DFT results

- MoPt₂(100) surface (No. 71), 6.9 Å thick film: hybrid DFT (HSE06) calculated band gap 0.00 eV
- TiFe₂In (No. 123): DFT (r2SCAN) (remark: doubtful) calculated band gap 0.00 eV
- Hf₂PdH₂(101) surface (No. 139), 9.2 Å thick film: DFT (r2SCAN) calculated band gap 0.00 eV
- YSc8 (I4/mmm), (110) surface, 13.8 Å film: hybrid DFT (HSE06) calculated band gap 0.00 eV
- Y₄ScS₄(110) surface (No. 87), 11.9 Å thick film: DFT (r2SCAN) calculated band gap 0.00 eV
- Y2Pd6B (R-3m), (10-11) surface, 9.7 Å film: r2SCAN+SOC calculated band gap 0.00 eV
- Fe₂PtNi(11-20) surface (No. 166), 5.2 Å thick film: hybrid DFT (HSE06) calculated band gap 0.00 eV
- Sc₃CoIn(10-10) surface (No. 194), 11.8 Å thick film: DFT (r2SCAN) calculated band gap 0.00 eV
- CaHfN₂(11-20) surface (No. 166), 11.4 Å thick film: WC calculated band gap 0.66 eV
- K₂PbSSe(010) surface (No. 11), 4.3 Å thick film: HISS calculated band gap 3.17 eV
- fluorite-type PtSn₂(110) surface, 4.6 Å thick film: hybrid DFT (HSE06) calculated band gap 0.00 eV
- Ge₂Bi₂S₅ (No. 164), atomically thin sheet, 2 layers thick: hybrid DFT (HSE06) calculated band gap 1.06 eV